First-principles data

We ran HSE06 on a (11-20)-oriented BiO6SbZn2 surface (No. 146) (O-terminated, with 2 O and BiZn2Sb beneath, from the bulk band edges) and found that its electron affinity χ is 3.6 eV.

We ran r2SCAN on ordered Hg0.2Cd0.8O (No. 87) and found that its cell volume per atom is 13 Å3/atom.